DFT results

According to Slack's formula on r2SCAN's elastic constants, Li2AlF5 (C2/m) has a κ_lat at room temperature from Slack's equation of 5.8 W/m·K.
According to Slack's formula on r2SCAN's elastic constants, CsRbYF5 (#20) has a κ_lat at room temperature from Slack's equation of 0.6 W/m·K.
According to Slack's formula on r2SCAN+rVV10's elastic constants, Cs2Zn10P3Br13 (#8) has a κ_lat at room temperature from Slack's equation of 0.5 W/m·K.
According to Slack's formula on r2SCAN+rVV10's elastic constants, beryllium fluoride (#1) has a κ_lat at room temperature from Slack's equation of 2.5 W/m·K.
At the Slack's formula on r2SCAN's elastic constants level, PtGe2O6 (#136) shows a κ_lat at room temperature from Slack's equation of 10.5 W/m·K.
At the Slack's formula on r2SCAN+rVV10's elastic constants level, LaPaN2Se (#38) shows a κ_lat at room temperature from Slack's equation of 6.6 W/m·K.
At the Slack's formula on r2SCAN's elastic constants level, Ti3Ru2CuSb3 (#44) shows a κ_lat at room temperature from Slack's equation of 7.0 W/m·K.
At the Slack's formula on r2SCAN's elastic constants level, lithium metathiogermanate (#36) shows a κ_lat at room temperature from Slack's equation of 1.5 W/m·K.